Task: estimate the r2SCAN result for Li on Ga's site in zinc-blende GaP (F-43m) (in its lowest form at each charge) (remark: not checked against measurements).
Answer: relaxation volume in charge state -2 with the Fermi level at the valence band maximum 0.1 Å³, relaxation volume at charge -2, Fermi level at the bottom of the conduction band 6.2 Å³, sensitivity of the defect formation energy to biaxial tensile strain in the (001) plane, charge state -2, electron chemical potential at the VBM 0 meV/% and linear coefficient of E_f(ε) for uniaxial stress in the [110] direction, ε > 0 in tension, charge state -2, ε_F at the VBM 0 meV/%

Q: What does DD-r2SCAN give for the point defect V_O in cubic magnesium oxide (Fm-3m, No. 225) (energetically preferred configuration in each charge state) (remark: not checked against measurements)?
A: The relaxation volume in charge state +2 with the Fermi level at the valence band maximum is 5.9 Å³, the relaxation volume at charge +2, Fermi level at the bottom of the conduction band is 26.6 Å³, the sensitivity of the defect formation energy to biaxial tensile strain in the (001) plane, charge state +2, electron chemical potential at the VBM is -93 meV/% and the linear coefficient of E_f(ε) for uniaxial stress in the [110] direction, ε > 0 in tension, charge state +2, ε_F at the VBM is -44 meV/%.